antipolar orthorhombic (Pbca) Hf₀.₅Zr₀.₅O₂ doped with 3.12 cat.% Be, charge-compensated by oxygen vacancies on 1.56% of the O sites, Zr₁₆Hf₁₅BeO₆₃ SQS supercell, one configuration, matched to the polar phase's (001) plane at -2% biaxial strain, own lowest-energy orientation by DFT-r2SCAN (remark: not checked against measurements) => shortest lattice parameter of the pseudocubic cell 4.948 angstrom, b_pc (a_pc ≤ b_pc ≤ c_pc) 5.156 angstrom, longest pseudocubic lattice parameter 5.265 angstrom
RhAl (space group Pm-3m), V migration by the vacancy mechanism, on Al's site, paired with a vacancy of Al, rich limits set by the pure elements or spontaneous vacancies, ignoring other compounds by optB86b-vdW on r2SCAN geometries (remark: the same calculation in r2SCAN missed its lab check; diffusion in real samples may be far faster) => activation energy of diffusion with equilibrium vacancies, Rh-rich 2.68 eV, activation energy of diffusion with equilibrium vacancies, Al-rich 4.41 eV
rhodium interstitial in amorphous Ga₂O₃, cell average, taking the minimum-energy configuration from each cell by r2SCAN+rVV10 on r2SCAN geometries (remark: not checked against measurements; a learned potential made the glass; charge or spin leaves the guest in some cells; inside a band) => (0/1−) acceptor level above the valence band 2.73 eV
gas-phase proton-transfer reaction NiCl₂ + HI → NiClI + HCl by r2SCAN-D4//ωB97X-D3(BJ) (remark: the same calculation in ωB97M-V missed its lab check on transition metals' reaction enthalpies) => ΔH_rxn at 298 K -22.3 kJ/mol
magnesium fluoride (space group P4₂/mnm), rutile-type structure, shear on (001) along [010], other stresses relaxed by DFT-r2SCAN => lowest phonon frequency at 33.2% shear strain (small-supercell wavevectors, translational modes excluded, negative if imaginary) 3.39 THz
W(110) slab, initially bare, with Br surface coverage of 7.1 atoms per square nanometre, surface unit cell of 0.85 nm² by RPBE//r2SCAN+rVV10 (remark: r2SCAN+rVV10 missed its lab check on level shifts) => φ 4.01 eV, work function shift with respect to the unmodified surface -0.64 eV
OH-terminated α-cristobalite SiO₂(101) with 4.9 single Si-OH groups per nm², band of the antisymmetric Ti-Cl stretch of Cl bonded to Ti (mixed with the bend of OH bonded to Hf and Ti; Hf-O stretch of OH bonded to Hf and Ti; the higher in wavenumber of 2 such; one mode per cell) at the reacting site after the step Hf-O-H* + TiCl4 → Hf-O-TiCl3* + HCl (earlier: HfCl4 binds at O-H and loses Cl as HCl, then H2O replaces the grafted group's Cl with OH, releasing HCl (three times)), 1.6 nm² supercell by r2SCAN+rVV10 (remark: not checked against measurements; the product may have lower forms) => surface-normal component of the infrared intensity per cell 150 km/mol
C on O's site near the interface of amorphous Al2O3 on β-Ga2O3(-201), interface 1, 3.4 Å deep in β-Ga₂O₃ by TASK (remark: one site in one model; the same calculation in HSE06 missed its lab check) => (+2/+1) charge transition level above the VBM of β-Ga₂O₃ 2.13 eV, (+1/-1) charge transition level above the VBM of β-Ga₂O₃ 2.18 eV, (-1/-2) charge transition level above the VBM of β-Ga₂O₃ 3.37 eV
rock salt magnesium oxide, Na_Mg-Na_Mg associate, charge 0, spin 1, about D2h symmetry, nucleus: O with 5 Mg at 2.04 to 2.12 Å and 1 Na at 2.19 Å, 3.15 Å from the atom with the most spin, mean of 4 alike by DFT-HSE06 (remark: HSE06, which gave the structure, may spread the hole too far) => ¹⁷O HFC principal value A_ii (lowest in magnitude) -0.26 MHz, principal component of A(¹⁷O) with the second-largest magnitude 1.69 MHz, oxygen-17 hyperfine interaction tensor eigenvalue farthest from zero -5.47 MHz, core correction A_1c to the ¹⁷O Fermi-contact hyperfine coupling 2.39 MHz
clean anatase-TiO₂(101) slab, F atom (bonded to Ti of the surface; F-surface Ti 1.81 Å) of reacted NF3 (split into NO (with O from the slab, with no bond to the surface) and 3 × F (on Ti)), surface coverage 0.86 nm⁻² by r2SCAN+rVV10 (remark: other products may be lower) => perpendicular height above the outermost heavy atom of the adsorbate-free substrate 1.2 angstrom
fluorinated monoclinic HfO2(-111), with 18.3 F per nm², O atom (bonded to O) of intact adsorbed O3, coverage 0.76 per nm² by r2SCAN ΔSCF on r2SCAN+rVV10 geometries (remark: its lab check passed, but had no case like this; the surface is metastable, as it has a lower form) => O 1s initial-state shift vs. the substrate line 2.86 eV
HfN (space group Fm-3m), dissolved Ga, rich limits set by the pure elements or spontaneous vacancies, ignoring other compounds by PBEsol on r2SCAN geometries (remark: not checked against measurements; this route is in doubt) => activation energy for interstitial diffusion at equilibrium under Hf-rich conditions, referenced to the most stable site 8.63 eV, activation energy for interstitial diffusion at equilibrium under N-rich conditions, referenced to the most stable site 9.99 eV
gas-phase dissociative ionization e⁻ + HfF3(NMe2) → HfF3 + NMe2⁺ (rearranged) + 2 e⁻ by r2SCAN-D4//ωB97X-D3(BJ) (remark: not checked against measurements) => thermodynamic threshold energy at 0 K 9.90 eV
amorphous ternary oxide containing indium and zinc in a mole ratio of 1 to 2, O atom (bonded to 3 In and 1 Zn at 1.99 to 2.47 Å), quenched, defect-free, sample ID 3 by DFT-r2SCAN (remark: such values missed their lab check; a learned potential made the glass) => C_Q (e²qQ/h) of ¹⁷O 1.05 MHz, η_Q 0.60
WO₃ in the amorphous state, reaction W-O + H2S → W-SH + H-O of one molecule with one W-O bond, at one 1.7 Å bond picked for a low transition state, with the attacked W bonded to 4 O, and the leaving O to 1 W by PBE0-D3(BJ) on r2SCAN+rVV10 geometries (remark: a learned potential made the glass; its cells are open ones, with large voids) => calculated Γ-point band gap of the cell before the molecule is introduced 4.42 eV, calculated Γ-point band gap of the supercell in the pre-reaction complex 4.40 eV
reaction RuCp2* → Ru(Cp)* + (Cp)* on Ru(10-15) precovered with 1.8 (Cp) per nm², 1.69 nm² surface supercell by RPBE//rev-vdW-DF2 (remark: it binds differently on the clean surface) => transition-state energy relative to that on the clean surface, both referenced to the gas phase 1.21 eV